ordered Cd0.5Zn0.5Te (No. 33), uniaxial strain ε = -3.6% along [001]; M05-2X; calculated direct band gap: 4.388 eV
AuBa (No. 62); PET-MAD-S 1.6 (machine-learned potential); ΔH_f: -0.8 eV/atom